First-principles data

| crystal | space group | method | result |
|---|---|---|---|
| monoclinic WMo2Te2O15 | Cc, No. 9 | r²SCAN | high-frequency dielectric constant 5.56; lowest optic-mode frequency ω_opt,min 70 cm-1; maximum zone-center phonon frequency with LO-TO splitting 1040 cm-1; maximum principal refractive index n_max 2.46; largest principal Born effective charge of Mo 8.89 e |
| cubic Cs2SbBr6 | Fm-3m, No. 225 | r²SCAN+rVV10 | ρ_calc 4.60 g cm⁻³; energy relative to the most stable decomposition products -32 meV atom⁻¹; crystal binding energy relative to isolated atoms 2.80 eV per atom; DOS at EF 0.38 per eV per atom |
| lacroixite (NaAl(PO4)F) | - | r²SCAN | magnetic moment 0.00 μ_B/atom |
| tetragonal TlLa5Te8 | I-4, No. 82 | r²SCAN | average volume per atom 33.5 A^3/atom |